compound, space group, system, method, remark, formation energy [eV]
BiSc₂SbTe₆, "Cm, No. 8", "neutral native Sc interstitial (Scᵢ), 30-atom cell, from the pure elements", LDA, doubtful: it includes the strain energy of another functional's geometry, -1.7